Calculated properties

[r2SCAN] rhombohedral NbZr3C4 [R-3m]: volume per atom = 12.6 Å3/atom
[r²SCAN with HSE06 band edges] triclinic PtSi3P2 [P1], substitutional carbon impurity at the phosphorus site, Wyckoff position 1a at (0.94, 0.56, 0.6), chemical potentials most favourable to the defect: formation energy (E_F = E_g/2) = 1.77 eV